Simulation summary

Calculations on Y3Pd3Al in Cmcm with r²SCAN yield a principal EFG component V_zz at the Al site of 1.44 ×10²¹ V/m², an EFG asymmetry parameter η at the Al site of 0.68, a magnitude of C_Q(Al) of 5.12 MHz and a highest nuclear quadrupole resonance frequency of aluminum of 1.43 MHz.
Calculations on EuSi(PO4)2 in C2/m with HSE yield a calculated smallest valence-to-conduction band separation at the same k-point of 3.82 eV.
With r²SCAN, we obtain for ScCu2Ga in P63/mmc a per-atom electron population of the occupied Ga(4p) states of 2.9 and a gallium 4p band centre (filled states only, Fermi level at zero) of -2.97 eV.
Calculations on GaAsO4 in Cmcm with r²SCAN yield a m_e*[100] of 0.28 m0, an electron mass parallel to the b-axis of 0.34 m0 and an electron mass parallel to the c-axis of 0.38 m0.